Calculated properties

## Ca2GaIO6 [R3]
BLYP results
remark: doubtful: it includes the strain energy of another functional's geometry
formation energy: -1.80 eV per atom